Computed values

Calculations on MgB2C2 in Pnnm (sheared by +1.8% between the [010] and [001] axes) with r²SCAN+D3(BJ)-ATM (remark: without LO-TO splitting) yield a highest-frequency Γ mode without LO–TO splitting of 1171 cm⁻¹.
With DD-RSH-CAM, we obtain for LaAgCdSb2 in P3m1 (at 1 GPa) a calculated lowest direct bandgap of 0.878 eV.
With PBEsol, we obtain for Y6SbAs3Se2 in C2 a D(E) averaged from about 0.4 eV below to about 0.4 eV above EF of 0.289 states/eV per atom, a polycrystalline shear modulus in the Voigt-Reuss-Hill approximation of 51.66 GPa, an isotropic Young's modulus in the Voigt–Reuss–Hill (VRH) scheme of 127.6 GPa, a highest Γ-point phonon frequency of the simulation cell of 222.6 cm⁻¹, an E_mix (ref. Y3Sb2Se and Y3As2Se, both Immm) of 10.12 meV per atom and a ν (Hill average) of 0.235.
With r²SCAN, we obtain for Ga2Al2PN3 in R3m a ρ of 4.309 g/cm^3, a mean nearest-neighbour (NN) spacing of 1.978 angstrom, an a-axis lattice constant of 3.280 angstrom, a lattice constant c of 33.05 angstrom and an average nearest-neighbor distance at the 4-coordinate N site of 1.968 angstrom.
Calculations on Li3LaSb2 in P-3m1 with LC-ωPBE (remark: without LO-TO splitting) yield a highest-frequency Γ mode without LO–TO splitting of 386 cm⁻¹.
With AM05, we obtain for zirconium(IV) silicate in I41/amd (under biaxial strain of +4.5% in the (110) plane, other dimensions fixed) a calculated lowest direct bandgap of 4.334 eV.
Calculations on NbV2N in C2/m with PET-OMat-S (machine-learned potential) yield a polycrystalline shear modulus in the Voigt-Reuss-Hill approximation of 94.24 GPa, an isotropic Young's modulus in the Voigt–Reuss–Hill (VRH) scheme of 246.0 GPa, a ν (Hill average) of 0.305, an aggregate compressional wave velocity VP of 6.995 km/s, a polycrystalline shear wave velocity of 3.703 km/s and a Debye temperature ΘD from the average sound velocity of 529.4 K.
Calculations on LaTi2Zn4 in I4/mmm with HSE06 yield a calculated band gap of 0.00 eV.